Calculated properties

Within B2GP-PLYP-D3(BJ)//ωB97X-D3(BJ), gas-phase negative ion formation via e⁻ + SiBr$_{2}$I$_{2}$ → SiBr$_{2}$I⁻ + I (remark: not checked against measurements) is found to have a thermochemical threshold E$_{th}$(0 K) of -0.20 eV.
dissociative electron ionisation of an isolated PtBr$_{2}$ molecule giving neutral PtBr, Br⁺ and 2 outgoing electrons was studied in r2SCAN-D4//ωB97X-D3(BJ) (remark: not checked against measurements), where its thermochemical threshold E$_{th}$(0 K) equals 15.50 eV.
Within ωB97M-V//ωB97X-D3(BJ), the gas-phase dissociative ionization e⁻ + Ru(Me-amd)2(CO)2 → Ru(Me-amd)2(CO) + CO⁺ + 2 e⁻ (Me-amd: N,N'-dimethylacetamidinato) (remark: not checked against measurements) is found to have a thermochemical threshold E$_{th}$(0 K) of 15.87 eV.
Within r2SCAN-D4//ωB97X-D3(BJ), the ionizing electron–Ti(SH)$_{3}$ collision in the gas phase that yields the Ti(SH)$_{2}$ cation, a neutral SH fragment and 2 free electrons (remark: not checked against measurements) is found to have a thermochemical threshold E$_{th}$(0 K) of 10.88 eV.
the gas-phase EI fragmentation CrO$_{2}$F + e⁻ → [CrO$_{2}$]⁺ + F + 2e⁻ was studied in ωB97M-V//ωB97X-D3(BJ) (remark: not checked against measurements; the double hybrid and the other functionals disagree), where its thermochemical threshold E$_{th}$(0 K) equals 14.65 eV.
Within CCSD(T)//ωB97X-D3(BJ), the gas-phase dissociative electron attachment e⁻ + AlMe2Cl → AlMeCl⁻ + CH3 (remark: not checked against measurements) is found to have a thermochemical threshold E$_{th}$(0 K) of 1.96 eV.
the gas-phase dissociative electron attachment e⁻ + n-C6H14 → nBu⁻ + C2H5 (parent molecule: hexane) was studied in r2SCAN-D4//ωB97X-D3(BJ) (remark: not checked against measurements), where its thermochemical threshold E$_{th}$(0 K) equals 3.50 eV.
Within r2SCAN-D4//ωB97X-D3(BJ), the gas-phase dissociative ionization e⁻ + ZrCl2(OiPr) → ZrCl(OiPr) + Cl⁺ + 2 e⁻ (remark: not checked against measurements; a ground state's spin is unsure) is found to have a thermochemical threshold E$_{th}$(0 K) of 18.43 eV.
the gas-phase dissociative ionization e⁻ + PH2(NHtBu) → PH2 + NHtBu⁺ (rearranged) + 2 e⁻ was studied in B2GP-PLYP-D3(BJ)//ωB97X-D3(BJ) (remark: not checked against measurements), where its thermochemical threshold E$_{th}$(0 K) equals 7.93 eV.
the gas-phase dissociative ionization e⁻ + SiH2Me → SiH2⁺ + CH3 + 2 e⁻ was studied in ωB97M-V//ωB97X-D3(BJ) (remark: not checked against measurements), where its thermochemical threshold E$_{th}$(0 K) equals 11.71 eV.
the gas-phase dissociative ionization e⁻ + HfCp2(OH) → HfCp(OH)⁺ + Cp + 2 e⁻ was studied in B2GP-PLYP-D3(BJ)//ωB97X-D3(BJ) (remark: not checked against measurements), where its thermochemical threshold E$_{th}$(0 K) equals 10.54 eV.
Within CCSD(T)//ωB97X-D3(BJ), the ionizing electron–HC$_{3}$N collision in the gas phase that yields the C$_{2}$H cation, a neutral CN fragment and 2 free electrons (parent molecule: cyanoacetylene) is found to have a thermochemical threshold E$_{th}$(0 K) of 18.08 eV.
the gas-phase dissociative ionization e⁻ + AlCl(PH3) → AlCl⁺ + PH3 + 2 e⁻ was studied in ωB97M-V//ωB97X-D3(BJ) (remark: not checked against measurements), where its thermochemical threshold E$_{th}$(0 K) equals 9.37 eV.
the electron-induced dipolar dissociation of gaseous RuBr$_{2}$(CO)$_{4}$ into Br⁻ and RuBr(CO)$_{4}$⁺ was studied in PBE0-D3(BJ)//ωB97X-D3(BJ) (remark: not checked against measurements), where its thermochemical threshold E$_{th}$(0 K) equals 6.96 eV.
the gas-phase ion-pair formation e⁻ + SnH2(vinyl) → SnH(vinyl)⁺ (rearranged) + H⁻ + e⁻ was studied in CCSD(T)//ωB97X-D3(BJ) (remark: not checked against measurements), where its thermochemical threshold E$_{th}$(0 K) equals 7.87 eV.
the electron-induced dipolar dissociation of gaseous SiBr$_{3}$ into Br⁻ and SiBr$_{2}$⁺ was studied in CCSD(T)//ωB97X-D3(BJ) (remark: not checked against measurements), where its thermochemical threshold E$_{th}$(0 K) equals 8.11 eV.
Within PBE0-D3(BJ)//ωB97X-D3(BJ), the gas-phase dissociative ionization e⁻ + GaCl(NEtMe) → GaCl + NEtMe⁺ (rearranged) + 2 e⁻ (remark: not checked against measurements) is found to have a thermochemical threshold E$_{th}$(0 K) of 6.09 eV.
Within ωB97M-V//ωB97X-D3(BJ), gas-phase negative ion formation via e⁻ + PbF$_{2}$ → PbF⁻ + F (remark: not checked against measurements) is found to have a thermochemical threshold E$_{th}$(0 K) of 3.49 eV.
gas-phase negative ion formation via e⁻ + MoCl$_{2}$Br$_{2}$ → MoClBr$_{2}$⁻ + Cl was studied in B2GP-PLYP-D3(BJ)//ωB97X-D3(BJ) (remark: not checked against measurements), where its thermochemical threshold E$_{th}$(0 K) equals 1.03 eV.
the gas-phase dissociative electron attachment e⁻ + Hf(NMe2)2(OiPr) → Hf(NMe2)2⁻ + OiPr was studied in PBE0-D3(BJ)//ωB97X-D3(BJ) (remark: not checked against measurements), where its thermochemical threshold E$_{th}$(0 K) equals 4.92 eV.
the H⁻ + Si(O)H⁺ (rearranged) ion-pair channel of gas-phase Si(O)H$_{2}$ under electron impact was studied in ωB97M-V//ωB97X-D3(BJ) (remark: not checked against measurements), where its thermochemical threshold E$_{th}$(0 K) equals 8.74 eV.
Within B2GP-PLYP-D3(BJ)//ωB97X-D3(BJ), the gas-phase ion-pair formation e⁻ + RhCp(NH3) → RhCp⁻ + NH3⁺ + e⁻ (remark: not checked against measurements) is found to have a thermochemical threshold E$_{th}$(0 K) of 10.53 eV.
the dissociative attachment process e + SnCl$_{3}$(NH$_{2}$) → Cl⁻ + SnCl$_{2}$(NH$_{2}$) in the gas phase was studied in r2SCAN-D4//ωB97X-D3(BJ) (remark: not checked against measurements), where its thermochemical threshold E$_{th}$(0 K) equals -0.10 eV.
the gas-phase dissociative electron attachment e⁻ + SnMe2 → SnMe⁻ + CH3 was studied in B2GP-PLYP-D3(BJ)//ωB97X-D3(BJ) (remark: not checked against measurements), where its thermochemical threshold E$_{th}$(0 K) equals 1.47 eV.
the gas-phase dissociative electron attachment e⁻ + BH2Ph → BHPh⁻ + H was studied in PBE0-D3(BJ)//ωB97X-D3(BJ) (remark: not checked against measurements), where its thermochemical threshold E$_{th}$(0 K) equals 3.56 eV.
Within PBE0-D3(BJ)//ωB97X-D3(BJ), the dissociative attachment process e + TiF$_{2}$(OH) → F⁻ + TiF(OH) in the gas phase (remark: not checked against measurements) is found to have a thermochemical threshold E$_{th}$(0 K) of 3.01 eV.
Within ωB97M-V//ωB97X-D3(BJ), the gas-phase dissociative ionization e⁻ + PhEt → C8H9 (SMILES C[CH]c1ccccc1) + H⁺ + 2 e⁻ (parent molecule: ethylbenzene) is found to have a thermochemical threshold E$_{th}$(0 K) of 17.16 eV.
Within ωB97M-V//ωB97X-D3(BJ), the gas-phase dissociative electron attachment e⁻ + GeH3(OSiMe3) → GeH3⁻ + OSiMe3 (remark: not checked against measurements) is found to have a thermochemical threshold E$_{th}$(0 K) of 2.75 eV.
Within CCSD(T)//ωB97X-D3(BJ), the electron-induced dipolar dissociation of gaseous SnOF$_{2}$ into F⁻ and SnOF⁺ (remark: not checked against measurements; a ground state's spin is unsure) is found to have a thermochemical threshold E$_{th}$(0 K) of 10.45 eV.
the gas-phase dissociative electron attachment e⁻ + SiMe2Cl2 → SiMeCl2 + CH3⁻ was studied in CCSD(T)//ωB97X-D3(BJ) (remark: not checked against measurements), where its thermochemical threshold E$_{th}$(0 K) equals 3.94 eV.
Within B2GP-PLYP-D3(BJ)//ωB97X-D3(BJ), dissociative electron capture by OH yielding O⁻ + H in the gas phase (remark: not checked against measurements) is found to have a thermochemical threshold E$_{th}$(0 K) of 2.89 eV.
the gas-phase dissociative ionization e⁻ + B(SiMe3)Cl2 → B(SiMe3)Cl⁺ + Cl + 2 e⁻ was studied in r2SCAN-D4//ωB97X-D3(BJ) (remark: not checked against measurements), where its thermochemical threshold E$_{th}$(0 K) equals 11.41 eV.